| Crystal | Space group | Case | Theory | Remark | Result |
|---|---|---|---|---|---|
| ZnCd2MgSe4 | I-4, No. 82 | K_Cd center | r²SCAN+rVV10, against HSE06's band edges | - | acceptor energy level EA measured from the top of the valence band 0.78 eV; deepest defect transition level, from the nearer of the VBM and CBM 0.78 eV |
| Al2GeTe | I-42d | Mn on Al's site | r²SCAN+rVV10, against HSE06's band edges | - | acceptor energy level EA measured from the top of the valence band 0.52 eV; deepest defect transition level, from the nearer of the VBM and CBM 0.52 eV |
| Cd4Se3S | Pmn21 | Sb on Se's site | r²SCAN+rVV10, against HSE06's band edges | - | acceptor energy level EA measured from the top of the valence band 0.99 eV; deepest defect transition level, from the nearer of the VBM and CBM 0.74 eV; photon energy ħω_max at the maximum of the defect emission band 0.40 eV; classical capture barrier 0.12 eV |
| Be4CdTe5 | I-4m2, No. 119 | Sn_Te center | r²SCAN+rVV10, against HSE06's band edges | - | acceptor energy level EA measured from the top of the valence band 1.48 eV; deepest defect transition level, from the nearer of the VBM and CBM 1.00 eV |
| Ga4InSb5 | R3m, No. 160 | Cu_In center | r²SCAN+rVV10, against HSE06's band edges | - | acceptor energy level EA measured from the top of the valence band 0.07 eV; deepest defect transition level, from the nearer of the VBM and CBM 0.07 eV |
| Zn8Se7S | F-43m, No. 216 | N_Se center | a hydrogen-like model (on r²SCAN's band mass) | a hydrogen-like estimate | acceptor energy level EA measured from the top of the valence band 0.12 eV; deepest defect transition level, from the nearer of the VBM and CBM 0.12 eV |
| ZnBeSi2As4 | I-4, No. 82 | Na_Zn center | a hydrogen-like model (on r²SCAN's band mass) | a hydrogen-like estimate | acceptor energy level EA measured from the top of the valence band 0.05 eV; deepest defect transition level, from the nearer of the VBM and CBM 0.05 eV |
| Sr2(O2)F2 | C2/m | K on Sr's site | r²SCAN+rVV10, against HSE06's band edges | - | acceptor energy level EA measured from the top of the valence band 1.99 eV; deepest defect transition level, from the nearer of the VBM and CBM 1.99 eV |
| InMg2CuS4 | I-42m, No. 121 | Fe_In center | r²SCAN, against HSE06's band edges | - | acceptor energy level EA measured from the top of the valence band 1.80 eV; deepest defect transition level, from the nearer of the VBM and CBM 0.61 eV |
| Cu2GeO3 | Cc | Ga on Ge's site | r²SCAN, against HSE06's band edges | - | acceptor energy level EA measured from the top of the valence band 0.20 eV; deepest defect transition level, from the nearer of the VBM and CBM 0.20 eV |
| Cd3Mg2TeS4 | I-4m2, No. 119 | P_S center | r²SCAN+rVV10, against HSE06's band edges | - | acceptor energy level EA measured from the top of the valence band 0.44 eV; deepest defect transition level, from the nearer of the VBM and CBM 0.44 eV |
| chalcopyrite SnBeP2 | - | Ag_Sn center | r²SCAN, against HSE06's band edges | - | acceptor energy level EA measured from the top of the valence band 0.48 eV; deepest defect transition level, from the nearer of the VBM and CBM 0.67 eV |
| pyrochlore yttrium digermanate | Fd-3m, No. 227 | Mg_Y center | r²SCAN, against HSE06's band edges | - | acceptor energy level EA measured from the top of the valence band 1.22 eV; deepest defect transition level, from the nearer of the VBM and CBM 1.22 eV |
| K2NiF4-type dicalcium germanate | - | Ga_Ge center | r²SCAN, against HSE06's band edges | - | acceptor energy level EA measured from the top of the valence band 1.01 eV; deepest defect transition level, from the nearer of the VBM and CBM 1.01 eV |
| TiZr2O6 | P42/mnm, No. 136 | In_Ti center | r²SCAN, against HSE06's band edges | - | acceptor energy level EA measured from the top of the valence band 0.33 eV; deepest defect transition level, from the nearer of the VBM and CBM 0.33 eV |
| Zn4CdSe4S | Imm2, No. 44 | Cu_Cd center | r²SCAN, against HSE06's band edges | - | acceptor energy level EA measured from the top of the valence band 1.12 eV; deepest defect transition level, from the nearer of the VBM and CBM 1.12 eV |